Simulation summary

DFT-r2SCAN predicts that the (210) tetragonal Ta3B2 surface (space group P4/mbm) has an E_surf of 3.57 J/m2.
a learned potential, Reuss's bound at 300 K, on a structure that the potential relaxed and DFT didn't gives orthorhombic Sc2TiO5 (space group Cmc21) a bulk modulus in the Reuss approximation at 300 K computed with a machine-learned force field of 170.2 GPa.
DFT-r2SCAN gives monoclinic Hf2ZrN4 (space group C2/m) an enthalpy of formation of -1.84 eV per atom.
DFT-r2SCAN gives monoclinic TaV5C4 (space group C2/m) an enthalpy of formation of -0.53 eV per atom.
Meep, on r²SCAN with the gap of VASP's r²SCAN gives monoclinic Ca2SnIrO6 (space group P21/c) (gap: own, wavelength: 248, period: 100, width: 30, height: 150) a wire-grid polarisation extinction ratio for 248 nm light of 15.5 dB and an optical transmission through the wire-grid polarizer (WGP) at 248 nm of 59 %.
r²SCAN+rVV10 gives cadmium dolomite (MgCd(CO3)2) a bulk modulus B of 117 GPa.
r²SCAN+rVV10 predicts that the (01-13) trigonal Mo2TeS3 surface (space group P3m1) (remark: may be polar) has an E_surf of 1.02 J/m2.
r²SCAN+rVV10 gives monoclinic Ca2W3O8 (space group Cm) a V/N of 12.4 A^3/atom.
DFT-r2SCAN gives Hf5ZnSb2 (space group I4/mcm) a net spin moment of 0.00 μB per atom.
DFT-r2SCAN predicts that Ru2CuAl3 (space group Cmmm) has a ρ of 7.32 g cm⁻³, a ΔE vs. competing phases of -8 meV atom⁻¹, an energy of cohesion of 5.21 eV per atom and a N(EF) of 0.32 per eV per atom.
Boltzmann equation in r²SCAN+rVV10 gives beta-gold monoselenide (remark: without scattering by electrons) a lattice thermal conductivity anisotropy ratio κ_max/κ_min at 300 K (BTE, r2SCAN) of 7.22, a smallest principal value of the lattice thermal conductivity tensor at 300 K from r²SCAN with van der Waals interactions of 1.79 W/(m·K) and a Tr(κL)/3 at 300 K from DFT (r2SCAN) and the Boltzmann transport equation of 6.94 W/(m·K).
GW (G0W0 from r²SCAN) gives chalcopyrite cadmium tin phosphide (space group I-42d) (start: r²SCAN) a calculated bandgap of 1.35 eV. When it is measured, the band gap is 1.14 eV.
r²SCAN+rVV10 gives monoclinic PaTaO5 (space group C2/c) a calculated bandgap of 3.19 eV.
DFT-r2SCAN gives stannite Cu2ZnSiTe4 a highest principal lattice thermal conductivity (LTC) at 300 K from an r2SCAN phonon BTE calculation of 9.20 W/(m·K).
DFT-r2SCAN predicts that cubic double perovskite strontium aluminum tantalate has a calculated EP at the smallest direct gap of 0.00 eV.
DFT-r2SCAN gives the (102) tetragonal CaCu2Si2 surface (space group I4/mmm) an E_surf of 1.26 J/m2.
Boltzmann equation in the hybrid HSE06 gives monoclinic CuZnGaSe3 (space group Cm) a fractional contribution of the wave-like channel to κph at T = 300 K (BTE, HSE06 force constants) of 1.00 %, a lattice thermal conductivity anisotropy ratio κ_max/κ_min at 300 K (BTE, HSE06) of 1.23, a min. principal κL (300 K, BTE, HSE06) of 6.16 W/(m·K), an avg. phonon linewidth/frequency (300 K, BTE, HSE06) of 1.90 %, an average lattice thermal conductivity at 300 K from the Boltzmann transport equation (HSE06) of 6.90 W/(m·K) and an average lattice thermal conductivity at 300 K for a grain size of 20 nm (HSE06) of 1.81 W/(m·K).
DFT-r2SCAN gives the (201) surface of OsSe2 (space group Pa-3) a work function φ of 4.98 eV.
DFT-r2SCAN predicts that monoclinic Nb2Te2Se (space group P21/m) has a ρ of 6.33 g cm⁻³, a ΔE vs. competing phases of 54 meV atom⁻¹, an energy of cohesion of 4.65 eV per atom and a N(EF) of 0.30 per eV per atom.
DFT-r2SCAN predicts that the (121) tetragonal palladium(II) selenide surface (space group P42/m) has an ionization potential of 5.58 eV.
DFT-r2SCAN gives ScCoGa5 (space group P4/mmm) a net spin moment of 0.00 μB per atom.
r²SCAN, with a whole hole gives CaO (space group P63/mmc) (element: O, hole: whole) an O K-edge energy at the first inflection point (full core hole) of 531.2 eV, a full-core-hole first-peak position in O 1s XAS of 531.6 eV, a full-core-hole (FCH) O 1s photoabsorption cross section at the lowest-energy peak of 0.928 Mb and an energy of the strongest O K-edge peak (full core hole) of 535.1 eV.
DFT-r2SCAN predicts that cubic barium zirconate has a calculated EP at the smallest direct gap of 0.78 eV.
r²SCAN+U predicts that monoclinic Nd2NiMnO6 (space group P21/c) has a bulk modulus B of 176 GPa.
DFT-r2SCAN gives tetragonal Ba2Ta5O9 (space group P4/mmm) a V/N of 13.3 A^3/atom.
DFT-r2SCAN predicts that cubic Cu2ZrIn (space group Fm-3m) has a net spin moment of 0.00 μB per atom.
DFT-r2SCAN predicts that orthorhombic CaScTl (space group Pnma) (nonmagnetic calculation) has a ρ of 5.76 g cm⁻³ and an energy of cohesion of 3.13 eV per atom.
DFT-r2SCAN gives cubic MgNbPd6 (space group Fm-3m) a width of the photon-energy interval showing hyperbolic behaviour of 0.00 eV, a CIELAB chroma of 8, a L* value of 81, an a* (redness/greenness) of 5, a b* (yellowness/blueness) of -7 and a lowest of the three principal plasma energies of 4.06 eV.
vdW-DF3-opt2 gives trigonal zirconium ditelluride (space group P-3m1) a calculated bandgap of 0.00 eV.
DFT-r2SCAN gives orthorhombic Co2NiGe2 (space group Pmma) a maximum local magnetic moment of 0.59 μB, a μ0M of 0.14 T, a Fermi-level spin polarization magnitude of 6 % and an energy gain of the FM state over the most stable alternative spin configuration of 7 meV per magnetic atom.
r²SCAN+U predicts that Ag2CuGeO4 (space group C2/m) (temperature: 300) has a four-phonon contribution to the total scattering rate of heat-carrying phonons at 300 K (BTE, r2SCAN+U) of 15.7 % and a Λ50 (r2SCAN+U phonon BTE, 300 K) of 27.1 nm.
DFT-r2SCAN gives hexagonal YNi3ZnAl (space group P-62m) an enthalpy of formation of -0.50 eV per atom.